## ZrTaW (Imma)
PBEsol results
heat of formation: 0.29 eV per atom

## K$_4$Cl$_2$IBr (P2/m), superlattice with a 3 + 3 repeat
MACE-MPA-0 (machine-learned potential) results
heat of formation: -1.90 eV per atom